Calculated properties

| formula | space group | system | theory | remark | result |
|---|---|---|---|---|---|
| CoPd₂Zn | P4mm, tetragonal | - | r²SCAN | - | near-Fermi-level density of states (DOS, window half-width ≈ 0.2 eV) 0.510 states/eV per atom; average v_F 4.465 10⁵ m/s; degree of spin polarisation around E_F -27.15 %; maximum site-projected spin moment 1.940 μ_B; orbital magnetic moment μ_L of the most magnetic species 0.094 μ_B |
| ordered SnZnTe₀.₇₅Se₁.₂₅ | Cmm2, orthorhombic | Cmm2 order with 42% unlike pairs | BEEF-vdW | doubtful: it includes the strain energy of another functional's geometry | E − E(Cmm2 order, 58% unlike pairs) 0.669 meV per atom |
| BaSi4O9 | C2 | - | HSE | - | elastic Debye temperature θ_D 595.0 K |
| beta-acetonitrile (C₂H₃N) | - | - | HSE12 | - | theoretical smallest valence-to-conduction band gap at the same k-point 8.883 eV |
| Sc2BiSbO6 | R3 | - | SevenNet-0 (machine-learned potential) | - | compression modulus 50 GPa |
| VOF | P4₁2₁2, tetragonal | - | OFR2 | - | near-Fermi-level density of states (DOS, window half-width ≈ 0.4 eV) 0.528 states/eV per atom; degree of spin polarisation around E_F 100 %; maximum site-projected spin moment 1.916 μ_B |
| In₅AlP₄Sb₂ | Pmm2, orthorhombic | - | PET-OMat-S (machine-learned potential) | - | E_f -0.19 eV atom⁻¹ |
| Co₄PtNi₃ | C2/m, monoclinic | -2.25% biaxial strain in the (100) plane | DFT-LDA | - | near-Fermi-level density of states (DOS, window half-width ≈ 0.2 eV) 1.157 states/eV per atom; degree of spin polarisation around E_F -65.23 %; maximum site-projected spin moment 1.644 μ_B |
| CaPdPO₆ | P312, trigonal | -2.4% biaxial strain in the (0001) plane | PET-OMat-S (machine-learned potential) | - | mean atomic volume 11.4 Å³ per atom |
| L12 Ni3Sn | Pm-3m | - | r²SCAN | - | elastic stiffness constant C44 108.7 GPa; Poisson's ratio (Hill) 0.298; longitudinal acoustic velocity (polycrystalline average) 5.571 km s⁻¹; aggregate shear-wave velocity V_S 2.987 km s⁻¹; elastic Debye temperature θ_D 427.1 K |
| Ni₄Cu₃ | I4/mmm, tetragonal | -1.5% biaxial strain in the (001) plane | r²SCAN | - | magnetic moment 0.33 μ_B/atom |
| Hf₃S₄SeTe | P3m1, trigonal | +1.6% biaxial strain in the (0001) plane, other dimensions held | LAK | - | near-Fermi-level density of states (DOS, window half-width ≈ 0.2 eV) 0.194 states/eV per atom |
| B2 PdAl | Pm-3m | +0.5% uniaxial strain along [111] | MACE-MPA-0 (machine-learned potential) | - | E_strain 0.215 meV per atom; uniaxial normal stress (compression negative) 0.953 GPa |
| ordered Hg₀.₄Cd₀.₆S₀.₈Te₀.₂ | R3m, rhombohedral | +0.75% biaxial strain in the (10-10) plane | GGA-PBEsol | - | theoretical bandgap 0.00 eV |
| LiCu₄In | F-43m, cubic | - | PET-OMat-S (machine-learned potential) | without LO-TO splitting | highest Γ-point phonon frequency 306 1/cm |
| CsMoSeO6 | P312 | on the lattice of CsMoTeO6 | AM05+SOC | - | theoretical bandgap 0.00 eV |